Calculations on Cl absorbed interstitially just beneath the CoSi(100) surface with Co/Si termination (1.3 Cl atoms/nm², most stable site 2.15 to 4.3 Å deep) with rev-vdW-DF2 (remark: this method missed its lab check on pure metals; metastable, as a structure with a displaced host atom lies over 1 eV lower) yield an energy with respect to surface-adsorbed Cl of 9.45 eV.